{"compound": "Mo2Nb2Sr3BaO12", "space_group": "R32", "method": "r2SCAN", "D_calc [g cm⁻³]": 6.09, "decomposition energy (negative if stable) [meV per atom]": 24, "atomization energy per atom [eV/atom]": 6.18}
{"compound": "cuprous bromide", "space_group": "Fddd", "method": "r2SCAN", "D_calc [g cm⁻³]": 5.35, "decomposition energy (negative if stable) [meV per atom]": 86, "atomization energy per atom [eV/atom]": 2.90, "lab value": "CuBr (F-43m): cohesive energy 557 kJ/mol, or 2.89 eV per atom (heats of formation); CuBr (γ, F-43m): density 5.26 g/cm³ (X-ray density)"}
{"compound": "AcBC2N2", "space_group": "P-1", "method": "r2SCAN", "D_calc [g cm⁻³]": 5.22, "decomposition energy (negative if stable) [meV per atom]": 498, "atomization energy per atom [eV/atom]": 6.25}
{"compound": "Li2PtGa", "space_group": "F-43m", "method": "r2SCAN", "D_calc [g cm⁻³]": 8.51, "atomization energy per atom [eV/atom]": 3.61, "DOS at the Fermi level [per eV per atom]": 0.33}